LaCo3Ga2 [P6/mmm], In-on-Ga substitution, on 1 of 12 sublattice sites
functional: r²SCAN
substitution energy: 0.85 eV

In2GaAs2Sb [Pmm2], Sn-on-Ga substitution (next to 4 As), on 1 of 4 sublattice sites
functional: mBEEF
theoretical gap between filled and empty levels: 0.000 eV

SrMg2AuGa [I4mm]
functional: PET-OMAD-S (machine-learned potential)
elastic constant C44: 22.90 GPa
Poisson's ratio (Hill average): 0.344
longitudinal speed of sound in a polycrystal: 3.431 km/s
transverse speed of sound in a polycrystal: 1.673 km/s
elastic Debye temperature: 195.8 K

In8TeSeS2 [Cm]
functional: r²SCAN
volume: 27.1 Å³ per atom